Calculated properties

compound  space group  case  method  remark  result
CCrNTi  R3m  (0001)-plane biaxial strain: -1%  PET-OMat-S (machine-learned potential)  not the ground state  strain energy per atom 2.167 meV per atom; mean biaxial stress (tension positive) -3.701 GPa
tantalum niobium nitride (TaNbN)  Cm  (001)-plane biaxial strain: +0.8%  DFT-LDA  -  DOS within ~0.2 eV of EF 0.383 states/eV per atom